Within r2SCAN, C_i in V2SiO7 (Pa-3, No. 205) is found to have a volume that one added C atom takes up of 10.4 Å³ and a change of the cell's net moment with one C atom added of 4 μB.
C_i in ZnHg2Te3 (Cc, No. 9) was studied in r2SCAN+rVV10, where its volume that one added C atom takes up equals -0.4 Å³ and its change of the cell's net moment with one C atom added equals 0.00 μB.
Interstitial C in Ni2GeSi (P21/m) was studied in r2SCAN, where its volume that one added C atom takes up equals 10.6 Å³ and its change of the cell's net moment with one C atom added equals 0.00 μB.
C_i in Ir2Ge5 (C2/c, No. 15) was studied in r2SCAN, where its volume that one added C atom takes up equals 13.9 Å³ and its change of the cell's net moment with one C atom added equals 0.00 μB.
Within r2SCAN, interstitial C in Hg2SnSiP4 (I-4) is found to have a volume that one added C atom takes up of 25.6 Å³ and a change of the cell's net moment with one C atom added of 0.00 μB.
Within r2SCAN, C_i in AlB2-type ZrB2 is found to have a volume that one added C atom takes up of 11.0 Å³ and a change of the cell's net moment with one C atom added of 0.00 μB.